First-principles data

Within r2SCAN+rVV10, Sr2InTeS5 [Cmc21] is found to have a density of states at the Fermi level of 0.051 per eV per atom. Ba2Ca6Ir [Fm-3m] was studied in r²SCAN, where its density of states at the Fermi level equals 0.77 per eV per atom. Ca3YAl8 [R3m] was studied in r²SCAN, where its density of states at the Fermi level equals 0.41 per eV per atom. Within r²SCAN, Sr3Mg3Ga8 [Immm] is found to have a density of states at the Fermi level of 0.27 per eV per atom. Within r²SCAN, Ba4Ag3Zn [Pmm2] is found to have a density of states at the Fermi level of 0.79 per eV per atom. Within r²SCAN, Fe2Ni [C2/m] is found to have a density of states at the Fermi level of 0.59 per eV per atom. YMn2C2 [Fddd] was studied in r²SCAN, where its density of states at the Fermi level equals 0.40 per eV per atom. MgFeRhIr [F-43m] was studied in r²SCAN, where its density of states at the Fermi level equals 0.36 per eV per atom. Within r²SCAN, PtInSb [F-43m] is found to have a density of states at the Fermi level of 0.30 per eV per atom. CeCu4Al8 [I4/mmm] was studied in r²SCAN, where its density of states at the Fermi level equals 0.29 per eV per atom. HfCo2Ni [P4/mmm] was studied in r²SCAN, where its density of states at the Fermi level equals 0.54 per eV per atom. Within r²SCAN, Nb4MoFe [P4/mmm] is found to have a density of states at the Fermi level of 0.67 per eV per atom. Within r²SCAN, MoNi12Sn3 [P4/mmm] is found to have a density of states at the Fermi level of 0.58 per eV per atom. LaYW2C3 [Cm] was studied in r²SCAN, where its density of states at the Fermi level equals 0.25 per eV per atom. CuIn2SbO6 [R3] was studied in r²SCAN, where its density of states at the Fermi level equals 0.13 per eV per atom. Ca4InGe4 [C2/c] was studied in r²SCAN, where its density of states at the Fermi level equals 0.24 per eV per atom. Within r²SCAN, BaPt2Ga4 [Immm] is found to have a density of states at the Fermi level of 0.33 per eV per atom. Ca2Au2In3 [C2/m] was studied in r²SCAN, where its density of states at the Fermi level equals 0.49 per eV per atom. Within r²SCAN, Cu3Ag [Cmmm] is found to have a density of states at the Fermi level of 0.28 per eV per atom. Within r²SCAN, Ca4AlSi3 [Pmm2] is found to have a density of states at the Fermi level of 0.22 per eV per atom. Within r²SCAN, V3Ir2Pt [Imma] is found to have a density of states at the Fermi level of 0.74 per eV per atom. YPd6P4 [P-6m2] was studied in r²SCAN, where its density of states at the Fermi level equals 0.36 per eV per atom. Within r²SCAN, Li4CdAl3 [P-4m2] is found to have a density of states at the Fermi level of 0.18 per eV per atom. Within r²SCAN, Ta4W2Al3C3 [C2/c] is found to have a density of states at the Fermi level of 0.30 per eV per atom.